Computed values

Compound  Symmetry  Case  Method  Result
trigonal LiNbO3  -  Si dopant on a Li site  DD-RSH-CAM  nearest-neighbor Si-O distance (charge state +3) 1.79 Å; Si off-site displacement, q = +3 0.26 Å; nearest-neighbor Si-O distance (charge state +1) 1.74 Å; Si off-site displacement, q = +1 0.29 Å
B-Ta2O5  -  Si dopant on a Ta site  DD-RSH-CAM  nearest-neighbor Si-O distance (charge state +3) 1.61 Å; Si off-site displacement, q = +3 1.64 Å; nearest-neighbor Si-O distance (charge state -1) 1.71 Å; Si off-site displacement, q = -1 0.15 Å
HfZrO4  P-1, triclinic  interstitial Si, atomically ordered alloy  DD-RSH-CAM  nearest-neighbor Si-O distance (charge state +4) 1.67 Å; nearest-neighbor Si-O distance (charge state +2) 1.65 Å; nearest-neighbor Si-O distance (charge state 0) 1.75 Å
ordered inverse spinel Zn2SnO4  P4122, tetragonal  Si dopant on a Zn site, Wyckoff position 4c, coordinated by 4 O at an average distance of 1.99 Å  DD-RSH-CAM  nearest-neighbor Si-O distance (charge state +2) 1.65 Å; Si off-site displacement, q = +2 0.03 Å